Calculated properties

We ran HSE06@PBE on an isolated sheet of WRe2S3Se3 (in-plane strain: -2%, biaxial) (remark: doubtful) and found that its valence band maximum below the vacuum level is 4.7 eV.